DFT results

When a Zn atom (bonded to 4 O; 3.24 Å from the defect) at interstitial H (charge -1; as a hydroxyl; nearest metals Ga at 2.2 Å, Zn at 2.4 Å, In at 2.7 Å, Ga at 2.8 Å and Zn at 2.9 Å) in amorphous InGaZnO₄ with a low mass density of 5.53 g cm⁻³ is calculated with r2SCAN (remark: not checked against measurements; a learned potential made the glass; metals trap two of the electrons, and in HSE06 such forms are almost never as stable as charge +1; includes a lasting rearrangement of the glass; without the cell's charged background, about 0.2 eV higher per unit of positive charge; with the core hole its sign may differ), the initial-state zinc 1s core-electron binding energy minus its mean value in the film without defects is 0.41 eV and the initial-state contribution to the Zn 1s binding energy shift, referenced to the same atom with no defect present is 0.39 eV.